Simulation summary

At the r2SCAN+rVV10 level, a 6-atom antimony cluster supported on monolayer SnS₂ in the 1T phase (lowest heaped or upright form) shows a shortest Sb-Sb bond length in the cluster of 2.84 Å, a shortest distance to a surface S atom of 3.33 Å, a cluster net charge from Bader analysis of 0.25 e, a net spin magnetisation of the cluster by Hirshfeld partitioning of 0.0 μB and an E_adh (vs. isolated cluster at its as-adsorbed geometry, positive if bound) of 0.82 eV. According to r2SCAN+rVV10, a 4-atom Sb cluster on bare TaC(100) (lowest flat-lying form) has a shortest Sb-Sb bond length in the cluster of 2.85 Å, a shortest distance to a surface Ta atom of 3.00 Å, a cluster net charge from Bader analysis of -0.81 e, a net spin magnetisation of the cluster by Hirshfeld partitioning of 0.0 μB and an E_adh (vs. isolated cluster at its as-adsorbed geometry, positive if bound) of 5.22 eV. At the r2SCAN+rVV10 level, a 5-atom Sb cluster on bare InP(110) (lowest heaped or upright form) shows a shortest Sb-Sb bond length in the cluster of 2.85 Å, a shortest distance to a surface P atom of 2.51 Å, a cluster net charge from Bader analysis of 0.39 e, a net spin magnetisation of the cluster by Hirshfeld partitioning of 0.1 μB and an E_adh (vs. isolated cluster at its as-adsorbed geometry, positive if bound) of 5.48 eV. At the r2SCAN+rVV10 level, a 2-atom antimony cluster adsorbed on the hydrogen-passivated 4H-SiC(0001) surface (one H per outermost Si) (lowest flat-lying form) shows a shortest Sb-Sb bond length in the cluster of 2.48 Å, a shortest distance to a surface H atom of 3.23 Å, a cluster net charge from Bader analysis of 0.03 e, a net spin magnetisation of the cluster by Hirshfeld partitioning of 0.0 μB and an E_adh (vs. isolated cluster at its as-adsorbed geometry, positive if bound) of 0.22 eV.